Computed values

We ran HSE06 on r2SCAN geometries on an O atom (neighbours Ga at 1.82 Å (which has 4 O), Zn at 1.90 Å (4 O), Zn at 1.92 Å (3 O); 2.51 Å from the defect) at an O vacancy holding two H (charge +1; as two H on metals; the missing O was bonded to 3 In and 1 Zn; nearest metals Zn at 1.7 Å, In at 2.3 Å, In at 2.3 Å, In at 2.5 Å and Zn at 3.0 Å) in a-InGaZnO4 (remark: a learned potential made the glass; the structure isn't a minimum in HSE06; this form is never the stable one in HSE06) and found that its isotropic ¹⁷O hyperfine coupling is -27.5 MHz, its principal ¹⁷O hyperfine value (smallest in size) is -18.1 MHz, its principal ¹⁷O hyperfine value (middle in size) is -18.4 MHz and its principal ¹⁷O hyperfine value (largest in size) is -46.1 MHz.